As$_{2}$Be$_{2}$O$_{7}$ (space group C2/c); r2SCAN meta-GGA; energy separation ΔE to the next valence band 0.00 eV
strontium rhodium antimonide SrRh$_{2}$Sb$_{2}$ (space group C2/m); r2SCAN meta-GGA; ε′(633 nm) 1.2; ε″(633 nm) 16
Mo2Se3S (space group P-6m2); r2SCAN meta-GGA; r2SCAN gap without SOC 0.43 eV
BaO$_{6}$TeV (space group P$\bar{3}$1c); r2SCAN meta-GGA; conduction-band effective mass 27.00 m_e
Pt-Cu-Au-In compound PtCuAuIn (space group I$\bar{4}$m2); r2SCAN meta-GGA; imaginary part of the dielectric constant due to interband transitions at 3 eV 11; imaginary part of the dielectric constant due to interband transitions at 5 eV 6.6
sodium calcium uranium chloride Na$_{2}$CaUCl$_{8}$ (space group P2/m); r²SCAN+U; total magnetic moment per atom 0.2 μB/atom
Zr-Ni-Ga compound ZrNiGa$_{2}$ (space group Cmcm); r2SCAN meta-GGA; mean net atomic charge of Zr from Bader analysis 1.50 e; mean net atomic charge of Ni from Bader analysis -0.83 e; mean net atomic charge of Ga from Bader analysis -0.34 e
magnesium cobalt oxide Mg$_{4}$CoO$_{5}$ (space group P$\bar{1}$); r²SCAN+U; distance to the convex hull 2 meV per atom; volumetric mass density 4.18 g/cc
Mg-Zr-Co compound MgZr$_{2}$Co$_{3}$ (space group P4/mmm); r2SCAN meta-GGA; largest local spin moment inside an integration sphere 1.54 μB
V-Co-Ga compound V$_{2}$Co$_{3}$Ga$_{3}$ (space group Immm); r2SCAN meta-GGA; elastic constant C$_{11}$ 235 GPa; elastic constant C$_{12}$ 113 GPa; elastic constant C$_{13}$ 119 GPa; elastic constant C$_{22}$ 305 GPa; elastic constant C$_{23}$ 68.9 GPa; elastic constant C$_{33}$ 324 GPa
magnesium hafnium titanium nitride MgHf$_{2}$TiN$_{4}$ (space group Imma); r2SCAN meta-GGA; E$_{f}$ -1.8 eV/atom
rubidium cerium copper selenide RbCeCuSe$_{3}$ (space group Cmcm); r²SCAN+rVV10 shifted to the HSE06 gap; long-wavelength refractive index 2.61; electronic dielectric constant 6.79; real part of the complex refractive index at 589 nm 3.30; birefringence in the long-wavelength limit 0.459; optical birefringence at 589 nm 1.018; lowest photon energy with direct absorption coefficient α$_{dir}$ ≥ 1 μm⁻¹ 1.84 eV